Calculated properties

- the reaction MoOCl4* + SiH3* → MoOCl3* + SiH3Cl* on Mo(321): RPBE//rev-vdW-DF2 (remark: only an estimate, as no saddle converged; further bonds break past the saddle) E_act vs. separately adsorbed reactants 0.77 eV
- reaction Rh(Me-amd)* + O* → Rh* + CH3NC(CH3)(O)NCH3* on Rh(111), Me-amd: N,N'-dimethylacetamidinate: r2SCAN+rVV10//rev-vdW-DF2 (remark: the same calculation in rev-vdW-DF2 missed its lab check; the saddle is only one stage's, and another may be higher; the barrier may be too low, as DFT didn't follow the whole path; DFT didn't follow the whole path; the slab's lower magnetic state isn't used; the top lies below the separated reactants or products) E_act vs. separately adsorbed reactants 0.80 eV
- reaction Ru(EtCp)* + O* → Ru* + cyclo[C(CH2CH3)(O)CHCHCHCH]* on Ru(0001): r2SCAN+rVV10//rev-vdW-DF2 (remark: the same calculation in rev-vdW-DF2 missed its lab check; only an estimate, as no saddle converged) E_act vs. separately adsorbed reactants 2.42 eV
- the reaction Ir(MeCp)* + O* → Ir(cyclo[C(CH2)CHCHCHCH])* + OH* on Ir(211): optB88-vdW//rev-vdW-DF2 (remark: the same calculation in rev-vdW-DF2 missed its lab check) E_act vs. separately adsorbed reactants 1.16 eV